{"formula": "CuCoS2", "sg": "R-3m, no. 166", "case": "(11-20) surface, 11.6 Å thick", "xc": "DFT-r2SCAN", "mean nearest-neighbor separation [angstrom]": 2.156, "distance between the top and bottom atomic planes of the slab [angstrom]": 10.03, "minimum distance between any two atoms [angstrom]": 2.127}
{"formula": "NbRu5Al4", "sg": "P4/mmm, no. 123", "xc": "DFT-r2SCAN", "mean atomic volume [Å³ per atom]": 14}
{"formula": "TiTaW2", "sg": "Imm2", "case": "(010) surface, 4.5 Å film", "xc": "WC", "remark": "doubtful: it includes the strain energy of another functional's geometry", "specific surface energy [J/m²]": 2.8}
{"formula": "Sc3TaNb2C6", "sg": "C2/m, no. 12", "case": "neutral V_C (site 2 of 2), supercell size: 36 atoms", "xc": "DFT-PBEsol", "electronic DOS in a window of about ±0.4 eV centered on the Fermi energy [states/eV per atom]": 0.225}
{"formula": "Zr2AuC", "sg": "P63/mmc, no. 194", "case": "B_C, 1-in-8 replacement", "xc": "r2SCAN+rVV10", "substitutional energy [eV]": 1.0}
{"formula": "Ag2SiTe3", "sg": "Cc, no. 9", "case": "(010) surface, 6.6 Å thick", "xc": "MS0", "remark": "doubtful: it includes the strain energy of another functional's geometry", "specific surface energy [J/m²]": 0.3}
{"formula": "Cs2PtCl2Br2", "sg": "Pmm2, no. 25", "case": "neutral V_Cl, 28-atom supercell, elemental reference states", "xc": "SevenNet-0 (machine-learned potential)", "defect formation enthalpy ΔH_f [eV]": 2.0}
{"formula": "Y2V2O7", "sg": "C2/m, no. 12", "xc": "DFT-HSE06", "theoretical bandgap [eV]": 1.1}
{"formula": "CsTl2NbTe4", "sg": "I-42m, no. 121", "case": "(100) surface, 12.3 Å thick", "xc": "DFT-r2SCAN", "specific surface energy [J/m²]": 0.2}
{"formula": "ditantalum silicide", "sg": "I4/mcm, no. 140", "case": "K_Ta, 1-in-16 replacement", "xc": "AM05", "electronic DOS in a window of about ±0.4 eV centered on the Fermi energy [states/eV per atom]": 0.574}
{"formula": "YSc2GaN4", "sg": "Pm, no. 6", "xc": "DFT-r2SCAN", "lattice constant a [angstrom]": 4.859, "b [angstrom]": 3.584, "c [angstrom]": 6.408}
{"formula": "UPO4Cl", "sg": "Cmcm", "case": "(001) surface, 7.0 Å film", "xc": "PBEsol+SOC", "remark": "doubtful: differences from other cells or methods may come from unequal k-meshes, smearings or other settings", "total magnetic moment per atom [μB/atom]": 0.2}
{"formula": "Tl2MnSnCl6", "sg": "R-3, no. 148", "case": "(11-20) surface, 7.4 Å thick", "xc": "DFT-PBEsol", "remark": "not the ground state", "VBM depth below vacuum [eV]": 6.0}
{"formula": "Ti2NbC2N", "sg": "I4mm", "case": "(100) surface, 9.2 Å film", "xc": "DFT-r2SCAN", "specific surface energy [J/m²]": 3.3}
{"formula": "TiNbMo2", "sg": "Fm-3m, no. 225", "case": "neutral Ti_Nb, supercell size: 32 atoms", "xc": "DFT-r2SCAN", "mean outward relaxation of the nearest neighbours around the defect [angstrom]": 0.003, "largest displacement magnitude among host-lattice atoms [angstrom]": 0.022}
{"formula": "RuPtGa2", "sg": "P4/mmm, no. 123", "xc": "DFT (LDA)", "electronic DOS in a window of about ±0.4 eV centered on the Fermi energy [states/eV per atom]": 0.318}